Computed values

- ordered Sr₀.₅Ca₀.₅O (R3̄m), 1/1 superlattice: PBEsol static permittivity 18
- scandium orthoniobate (P2₁2₁2): PBEsol static permittivity 80
- calcium bromide chloride (P4̄2₁m), 2/2 superlattice: PBEsol static permittivity 8
- CaMgSn₂O₆ (C2/m), 2/2 superlattice: PBEsol static permittivity 29